According to v2-sregTM, tetragonal Rb3RhO4 (I4/mmm) (-2% strain applied along the [100] axis) has a N(E) within ~0.2 eV of E_F of 0.334 states/eV per atom, a spin polarisation of the electronic states near the Fermi level of 99.44 % and a largest atomic spin magnetic moment of 0.913 Bohr magnetons. According to DFT-r2SCAN, tetragonal Sn2TeO5 (P-42_1c) has a ΔH_f of -1.10 eV per atom.